DFT (PBEsol) predicts that K₃F₂Cl [Immm, #71] has a maximum zone-centre vibrational frequency of the computational cell of 238.3 cm-1.

r2SCAN meta-GGA gives Ni4InSn7 [P-43m] a maximum zone-centre vibrational frequency of the computational cell of 189.6 cm-1.

r2SCAN meta-GGA predicts that CdMgTi₄ [Cmmm, #65] has a maximum zone-centre vibrational frequency of the computational cell of 310.0 cm-1 and a ΔE_mix vs. I4/mmm Ti₂Mg and I4/mmm Ti₂Cd of -27.11 meV/atom.

r2SCAN meta-GGA gives Li2Al2S3Se [C2] a maximum zone-centre vibrational frequency of the computational cell of 435.4 cm-1.

PBEsol+D3(BJ) gives Sr3CaTe4 [Cmmm] a maximum zone-centre vibrational frequency of the computational cell of 191.6 cm-1.

HSE06+D3(BJ) predicts that Sr₂TeCl₂ [P3̄m1, #164] has a maximum zone-centre vibrational frequency of the computational cell of 201.4 cm-1.

SOGGA predicts that Hg₃BeTeS₃ [R3m, #160] has a maximum zone-centre vibrational frequency of the computational cell of 515.1 cm-1 and a ΔE_mix vs. P4̄3m BeHg₃Te₄ and P4̄3m BeHg₃S₄ of 20.81 meV/atom.

HSE06 hybrid DFT gives Cd₄Zn₂Te₅Se [Cm, #8] a maximum zone-centre vibrational frequency of the computational cell of 193.8 cm-1 and a ΔE_mix vs. Cm Cd₆Te₅Se and Cm Zn₆Te₅Se of 6.745 meV/atom.

HSE06 hybrid DFT predicts that β-HgS [F-43m] has a maximum zone-centre vibrational frequency of the computational cell of 277.8 cm-1.

HSE06+D3 predicts that Be3ZnAt8 [C2] has a maximum zone-centre vibrational frequency of the computational cell of 456.0 cm-1 and a ΔE_mix vs. Ibam BeAt₂ and Ibam ZnAt₂ of 3.948 meV/atom.

DFT (PBEsol) predicts that MgSrGe [Pnma, #62] has a maximum zone-centre vibrational frequency of the computational cell of 247.9 cm-1.

PET-OMat-S (machine-learned potential) predicts that InVF₃ [Pm3̄m, #221] ((111)-plane biaxial strain: -2%) has a maximum zone-centre vibrational frequency of the computational cell of 478.8 cm-1, a total energy per atom referenced to zero strain of 3.344 meV/atom and an average in-plane stress (σ_xx + σ_yy)/2 (tensile > 0) of -1.745 GPa.

PET-OMAD-S (machine-learned potential) gives TiGe [Cmcm, #63] a maximum zone-centre vibrational frequency of the computational cell of 309.8 cm-1.

vdW-DF-cx predicts that As [R3̄m, #166] has a maximum zone-centre vibrational frequency of the computational cell of 324.7 cm-1.

HSE06 hybrid DFT predicts that Ga₂Cd₄AgNaSe₈ [Pm, #6] has a maximum zone-centre vibrational frequency of the computational cell of 258.1 cm-1 and a ΔE_mix vs. Pmn21 AgCd₂GaSe₄ and Pmn21 NaCd₂GaSe₄ of 1.918 meV/atom.

HSE06 hybrid DFT predicts that YLaO₄ [P1, #1] has a maximum zone-centre vibrational frequency of the computational cell of 911.6 cm-1 and a ΔE_mix vs. Amm2 LaO₂ and Amm2 YO₂ of 12.41 meV/atom.

MACE-MPA-0 (machine-learned potential) gives CrLiO₂ [Cmcm, #63] (remark: doubtful) a maximum zone-centre vibrational frequency of the computational cell of 581.6 cm-1.

DFT (PBEsol) gives Ba5CaSr2Ta4O18 [P-6] a maximum zone-centre vibrational frequency of the computational cell of 806.0 cm-1.

PET-MAD-S 1.6 (machine-learned potential) gives Ge [Cmcm] a maximum zone-centre vibrational frequency of the computational cell of 290.4 cm-1.

r2SCAN meta-GGA predicts that Na2MgZnSb2 [P-4m2] has a maximum zone-centre vibrational frequency of the computational cell of 254.3 cm-1.

rVV10 gives SnGe₃Se₂STe [Pm, #6] a maximum zone-centre vibrational frequency of the computational cell of 254.8 cm-1, a ΔE_mix vs. Pm SnGe₃Se₃Te and Pm SnGe₃S₃Te of 3.699 meV/atom and a hole effective mass (harmonic mean over directions) of 0.618 m_0.

DFT (PBEsol) gives SrBaCl₂Br₂ [P4mm, #99] a maximum zone-centre vibrational frequency of the computational cell of 179.4 cm-1 and a ΔE_mix vs. P4/nmm SrClBr and P4/nmm BaClBr of 6.245 meV/atom.

MACE-MPA-0 (machine-learned potential) predicts that rhombohedral Sb [R-3m] (remark: doubtful: it relaxed to a cell whose proportions differ from the given one's by over 8%) has a maximum zone-centre vibrational frequency of the computational cell of 163.4 cm-1.

HSE06 hybrid DFT gives W₄InAlCu₂O₁₆ [C2, #5] a maximum zone-centre vibrational frequency of the computational cell of 937.8 cm-1 and a ΔE_mix vs. C2/c CuInW₂O₈ and C2/c CuAlW₂O₈ of 11.14 meV/atom.